Task: estimate the r2SCAN-D4//ωB97X-D3(BJ) result for Cl atom elimination from GeClBr upon gas-phase electron capture to leave the GeBr⁻ anion (remark: not checked against measurements).
Answer: thermochemical threshold energy at 0 K 2.60 eV

Q: What does r2SCAN give for silica (P3$_1$21, no. 152) (α-quartz type, equibiaxial tensile strain in the (10$\bar{1}$0) plane, relaxed along the plane normal)?
A: The distance between the Si-O neighbours that the load stretches most (at 0% biaxial strain) is 1.613 Å, the distance between the Si-O neighbours that the load stretches most (at 0.8% biaxial strain) is 1.613 Å, the distance between the Si-O neighbours that the load stretches most (at 2% biaxial strain) is 1.615 Å, the distance between the Si-O neighbours that the load stretches most (at 4% biaxial strain) is 1.620 Å, the distance between the Si-O neighbours that the load stretches most (at 4.5% biaxial strain) is 1.621 Å and the distance between the Si-O neighbours that the load stretches most (at 5% biaxial strain) is 1.624 Å.

Q: What does ωB97M-V//ωB97X-D3(BJ) give for formation of the Ta(SH)$_4$⁻ product ion from gas-phase Ta(SH)$_5$⁻ by SH loss (remark: not checked against measurements; a ground state's spin is unsure; spin-contaminated)?
A: The dissociation energy at 0 K is 3.64 eV.

Q: What does ωB97M-V//ωB97X-D3(BJ) give for gaseous Si(OtBu) (name: (tert-butoxo)silicon)?
A: The Si 3p share of the orbital emptied by vertical ionization is 88 %, the O 2p share of the orbital emptied by vertical ionization is 5 % and the root-mean-square radius of the orbital emptied by vertical ionization is 1.8 Å.

Task: estimate the HSE06 result for a-Al$_2$O$_3$/a-In$_3$GaZn$_2$O$_8$ interface with a nearby oxygen vacancy (a-Al$_2$O$_3$ side, 3.3 Å from interface 1, site with 4 Al nearest neighbors, Fermi level at the valence band maximum of a-In$_3$GaZn$_2$O$_8$, O$_2$ molecule reference) (remark: one site in one model; not checked against measurements).
Answer: formation energy (charge 0) 6.80 eV

Task: estimate the RPBE//rev-vdW-DF2 result for Ru(10$\bar{1}$1): cyclo[C(CHCH)CHCHCHCH]* → cyclo[C(CHC)CHCHCHCH]* + H* (remark: not checked against measurements).
Answer: reaction energy (each species adsorbed separately) -0.38 eV

Q: What does PBEsol ΔSCF on r2SCAN+rVV10 geometries give for an N atom (bonded to 2 C and Zr, and to Hf of the surface) of intact adsorbed Zr(NMe2)4 on amorphous HfO2 with 6.7 OH per nm² (coverage 0.84 per nm²) (remark: its lab check passed, but had no case like this; one small patch, and a learned potential made the glass; at best metastable, as a reacted form is lower; a bond of the surface opens)?
A: The core-level N 1s binding energy (from the vacuum level of the adsorbate-free surface, calibrated to one measured line) is 402.93 eV.

Task: estimate the rev-vdW-DF2 result for HfI4 adsorbed on bare CoSi2(111), ending in a Si-Co-Si trilayer (coverage 0.91 per nm², intact) (remark: not checked against measurements; at best metastable, as a reacted form is lower in r2SCAN+rVV10).
Answer: adsorption energy (negative if bound) -2.03 eV

Q: What does HSE06 ΔSCF give for a Zn atom (bonded to 4 O at 1.94 to 2.04 Å; 2.3 Å into the amorphous In3GaZn2O8 from the interface) in a stack of amorphous HfO2 on amorphous In3GaZn2O8 (remark: atoms' shifts narrowly missed their lab check; one small model of the interface)?
A: The core-level Zn 2p binding-energy shift (relative to the mean line inside the amorphous In3GaZn2O8) is 0.19 eV.

Q: What does LC-ωPBE-D3(BJ)/SMD//B3LYP-D4 give for In-As bond breaking by HCl(aq) in InAs modeled as an InCl$_2$(H$_2$O)-AsH$_2$ cluster (extra explicit H2O: 3, etchant: 1 mol/L, preassociated, pathway: metal binds incoming ligand first) (remark: this method missed its lab check; the change with temperature is unreliable; the metal has fewer neighbors than in many solids, so may react far more easily than its film; the metal may hold too few waters; ωB97M-V's barriers on metals are below measured ones)?
A: The log10 of the Eyring rate per bond in s⁻¹ (80 °C, 1 mol/L of preassociated etchant) is 7.2.

Q: What does RPBE//rev-vdW-DF2 give for the reaction Al(CH3CH(CH2)CH3)(iPr-amd)* → Al(CH3CH(CH2)CH3)* + iPr-amd* on Al/Co-terminated CoAl(110) (iPr-amd: N,N'-diisopropylacetamidinate)?
A: The activation barrier from the adsorbed reactant is 0.77 eV.

Task: estimate the rev-vdW-DF2 result for the band of the Si-H stretch of SiH bonded to three Si (2 modes per cell) at the reacting site after the step H* + H* → H2(g) (with one atom from each of two neighbouring top atoms that aren't dimerised (SiH-H and SiH-H); each site atom also has an outer H) on Si(001)(2×1)-H (cell covering 2.4 square nanometres) (remark: the product may have lower forms).
Answer: harmonic wavenumber (intensity-weighted mean) 2081 cm-1

Q: What does harmonic transition-state theory on optB88-vdW//rev-vdW-DF2 give for cleavage of chlorine from surface-bound Ti(CH$_3$)Cl$_2$, with Ti(CH$_3$)Cl and Cl both staying adsorbed, on C54-TiSi$_2$(111) terminated by silicon (remark: the same calculation in rev-vdW-DF2 missed its lab check on barriers; a pose that displaces a surface atom is lower)?
A: The log10 of the forward rate constant in s⁻¹ (200 °C) is 10.5, the log10 of the forward rate constant in s⁻¹ (300 °C) is 10.9 and the log10 of the forward rate constant in s⁻¹ (400 °C) is 11.3.

Q: What does r2SCAN+rVV10//rev-vdW-DF2 give for C40 niobium disilicide (P6$_4$22, no. 181)?
A: The harmonic enthalpy of formation at 298 K is -0.562 eV/atom.

Q: What does HSE06 (partly with r2SCAN force constants) + T-matrix and Boltzmann transport give for substitutional antimony ($\mathrm{Sb_{C}}$) in carbon (Fd$\bar{3}$m, no. 227) (uncharged, spin moment 1 μ$_B$ per defect, 1e20 defects per cm³) (remark: the same calculation in r2SCAN missed its lab check; leaves out scattering by the defect's spin or reorientation; rough, as its electronic state depends on the k-points; the force constants are rough)?
A: The lattice thermal conductivity at 300 K (with only the defect's mass change) is 563 W/(m K) and the lattice thermal conductivity at 300 K (with only the defect's force-constant change) is 725 W/(m K).

Task: estimate the r2SCAN result for a hydroxyl's H at interstitial H (charge +1) in amorphous In-Ga-Zn-O (In:Ga:Zn = 2:1:3) (remark: such values missed their lab check, which had only other elements; a learned potential made the glass; some sites include a lasting rearrangement of the glass).
Answer: size of the quadrupole coupling C_Q of ²H (mean over 8 sites) 0.215 MHz, size of the quadrupole coupling C_Q of ²H (lowest of 8 sites) 0.147 MHz, size of the quadrupole coupling C_Q of ²H (highest of 8 sites) 0.281 MHz and scatter (1σ) of the size of the quadrupole coupling C_Q of ²H (over 8 sites) 0.051 MHz

Q: What does PBE0-D3(BJ)//ωB97X-D3(BJ) give for the gas-phase dissociative electron attachment e⁻ + W(vinyl)Cl5 → W(vinyl)Cl4⁻ + Cl (remark: not checked against measurements)?
A: The thermochemical threshold energy at 0 K is -0.96 eV.

Task: estimate the PBE0-D3(BJ)//ωB97X-D3(BJ) result for the gas-phase ion-pair formation e⁻ + SbO(OH)2 → Sb(OH)2⁺ + O⁻ + e⁻ (remark: not checked against measurements).
Answer: thermochemical threshold energy at 0 K 9.29 eV

Task: estimate the r2SCAN-D4//ωB97X-D3(BJ) result for H atom elimination from P(O)H$_2$ upon gas-phase electron capture to leave the P(O)H⁻ anion (remark: not checked against measurements).
Answer: thermochemical threshold energy at 0 K 1.05 eV

Task: estimate the DD-PBE0 on HSE06 geometries result for the nitrogen-carbon pair ($\mathrm{N_{O}}$–$\mathrm{C_{O}}$) in sapphire (alumina) (charge +1, spin 1, about C1 symmetry, nucleus: Al with 5 O at 1.85 to 2.02 Å and 1 N at 2.05 Å, 2.71 Å from the atom with the most spin) (remark: the ground state is unsure; the isotropic part lacks core polarization).
Answer: isotropic ²⁷Al hyperfine coupling a 24.5 MHz and axial ²⁷Al hyperfine coupling b (A∥ = a + 2b) 2.41 MHz

Q: What does r2SCAN+rVV10 give for BH3 adsorbed on β-Si3N4(0001) with 6.0 NH2 and 6.0 NH per nm² (coverage 0.67 per nm², intact)?
A: The net Bader charge on the adsorbate is -0.07 e and the vacuum level shift on adsorption is 0.84 eV.

Task: estimate the rev-vdW-DF2 result for dissociation of adsorbed CH$_3$CCH$_2$ into adsorbed CH$_3$CCH and an adsorbed H atom on Al-terminated γ-TiAl(110).
Answer: C-H distance in the transition state (breaking bond) 1.60 Å, magnitude of the transition state's imaginary frequency (rigid slab) 870 cm-1, net Bader charge on the adsorbate in the transition state -2.54 e and zero-point correction to the forward barrier -0.14 eV

Q: What does PBE0-D3(BJ)//ωB97X-D3(BJ) give for the reaction TiO(OH)$_2$(g) + e⁻ → Ti(OH)$_2$(g) + O⁻(g) (remark: not checked against measurements)?
A: The thermochemical threshold energy at 0 K is 5.24 eV.

Q: What does LDA give for tetragonal P42/nmc HfO$_2$ with Ti substituting 3.12% of the cations (fully relaxed, single Hf$_{31}$TiO$_{64}$ SQS) (remark: the same calculation in r2SCAN+rVV10 missed its lab check)?
A: The energy relative to the polar Pca21 phase is 62.7 meV per formula unit.

Task: estimate the r2SCAN+rVV10 result for m-phase HfO$_2$ (P21/c) containing gadolinium at 3.12% and niobium at 3.12% of all cations (fully relaxed, single Hf$_{30}$GdNbO$_{64}$ SQS).
Answer: monoclinic angle 99.2 degrees and volume per cation site 34.37 Å³

Q: What does HSE06 give for the vacancy-iron pair ($\mathrm{V_{Ga}}$–$\mathrm{Fe_{Ga}}$) in alpha-gallium nitride (charge -2, spin 3, about C1 symmetry, nucleus: N with 3 Ga at 1.92 to 1.93 Å, 3.88 Å from the atom with the most spin)?
A: The net p spin on the atom (in its PAW sphere) is 0.543 electrons.

Task: estimate the LAK on r2SCAN geometries result for an In atom (neighbours O at 2.07, 2.15, 2.21, 2.22, 2.24 and 2.27 Å; nearest metal Ga at 3.04 Å; 3.03 Å from the defect) at interstitial H (charge 0; as H on metal; nearest metals Zn at 1.7 Å, Zn at 1.8 Å, In at 3.0 Å, Zn at 3.1 Å and Ga at 3.5 Å) in amorphous InGaZnO4 of low density (5.24 g/cm³) (remark: a learned potential made the glass; the structure isn't a minimum in HSE06; this form is never the stable one in HSE06).
Answer: net s spin on the atom (in its PAW sphere) -0.001 electrons, net p spin on the atom (in its PAW sphere) -0.001 electrons and net d spin on the atom (in its PAW sphere) 0.000 electrons

Q: What does r2SCAN give for a Zn atom (neighbours O at 1.90, 1.94, 1.99 and 2.03 Å; nearest metal Ga at 3.04 Å; 2.77 Å from the defect) at interstitial H (charge 0; as H on metal; nearest metals Zn at 1.7 Å, Zn at 2.8 Å, Ga at 3.2 Å, Ga at 3.3 Å and Ga at 3.4 Å) in gallium zinc oxide (amorphous, 2 Ga per 1 Zn) (remark: a learned potential made the glass; this form is never the stable one in HSE06)?
A: The net s spin on the atom (in its PAW sphere) is -0.003 electrons, the net p spin on the atom (in its PAW sphere) is -0.003 electrons and the net d spin on the atom (in its PAW sphere) is 0.003 electrons.

Task: estimate the ωB97X-D3(BJ) result for the gas-phase reaction HfCp2Cl2 + Si(NH2)3 → HfCp2Cl + SiCl(NH2)3 (second reactant: a molecular model of a K centre, which is a threefold Si with an unpaired electron; surface modeled: silicon nitride).
Answer: activation entropy at 298 K and 1 bar (from separated reactants, doublet path) -184.2 J/(mol K) and zero-point contribution to the activation enthalpy (from separated reactants, doublet path) 2.4 kJ/mol

Task: estimate the CCSD(T)//ωB97X-D3(BJ) result for the gas-phase ion-pair formation e⁻ + WO2H → WO2⁺ + H⁻ + e⁻ (remark: not checked against measurements; some of this molecule's thresholds have a large triples correction).
Answer: thermochemical threshold energy at 0 K 11.20 eV

Q: What does r2SCAN+rVV10 give for W_6 cluster on monolayer MoTe$_2$ (lowest-energy flat-lying configuration)?
A: The shortest W-W distance within the cluster is 2.24 Å, the shortest distance to a surface Te atom is 2.65 Å, the net Bader charge on the cluster is 0.82 e, the net Hirshfeld spin moment on the cluster is 0.6 μB and the adhesion energy against the free cluster frozen in this shape (positive if bound) is 5.57 eV.

Task: estimate the r2SCAN+rVV10//rev-vdW-DF2 result for I abstraction from adsorbed cyclo[C(CH$_2$CH$_3$)(SiI)CHCHCHCH] giving adsorbed cyclo[C(CH$_2$CH$_3$)(Si)CHCHCHCH] and adsorbed I on Ru/Si-terminated CsCl-type RuSi(110) (remark: not checked against measurements).
Answer: reaction energy (each species adsorbed separately) -0.10 eV